Ge DB (back bonds: 2 Ge, 1 O) + F near the Al2O3/Ge(001) interface, 0.2 Å into the Ge from interface 2, the lower (001) face of Ge against Al2O3 | HSE06 (remark: one site in one model; the site was built around H, so may be tight; a lower structure may be missing; not checked against measurements) | fluorine binding energy at εF = ε_VBM(Ge), taking interstitial F at a depth of 7.1 Å in Ge as the reference (positive when binding is favourable) 1.41 eV | energy gained on trapping F from an interstitial site 7.1 Å deep in the Ge with EF at Ge midgap 1.36 eV | binding energy with respect to the fluorine interstitial 7.1 Å deep in the germanium (positive when bound) for a Fermi level at the germanium conduction band edge 0.69 eV
Ge_3≡Ge• + F near the HfO2/Ge(001) interface, 0.6 Å into the Ge from interface 2, the lower (001) face of Ge against HfO2 | HSE06 (remark: one site in one model; the site was built around H, so may be tight; a lower structure may be missing; the passivant also bonds to other atoms; not checked against measurements) | fluorine binding energy at εF = ε_VBM(Ge), taking interstitial F at a depth of 7.1 Å in Ge as the reference (positive when binding is favourable) 2.43 eV | energy gained on trapping F from an interstitial site 7.1 Å deep in the Ge with EF at Ge midgap 1.89 eV | binding energy with respect to the fluorine interstitial 7.1 Å deep in the germanium (positive when bound) for a Fermi level at the germanium conduction band edge 1.22 eV